La3Ir3Si (C2/m) by r2SCAN meta-GGA => small-sphere absorption in water over the 400–700 nm range 13 μm²/μm³, small-sphere absorption in water over the 700–1350 nm range 4.8 μm²/μm³
Au1 Fe1 O1 (Cm) by r2SCAN meta-GGA => NN Fe–O separation 1.82 angstrom, NN Fe–Au separation 2.68 angstrom, NN Au–O separation 2.86 angstrom
Au2 Rb1 S2 Tl1 (Amm2) by r²SCAN+rVV10 => average Bader charge of Rb 0.81 e, average Bader charge of Tl 0.60 e, average Bader charge of Au -0.01 e, average Bader charge of S -0.69 e
Mg4 Rh5 Zr1 (P4/mmm) by r2SCAN meta-GGA => Zr-4d N(EF) per eV per Zr atom 0.29, Rh-4d N(EF) per eV per Rh atom 0.47